DFT results

Task: estimate the PET-OMAD-S+D3(BJ) (machine-learned potential) result for SiO2 (space group P41212) (at 5 GPa).
Answer: enthalpy relative to the P6222 phase -47.30 meV per atom

Q: What does PET-OMAD-S+D3(BJ) (machine-learned potential) give for tetragonal CO2 (space group P42/mnm) (external pressure of 9 GPa)?
A: The enthalpy relative to the P6222 phase is 717.3 meV per atom.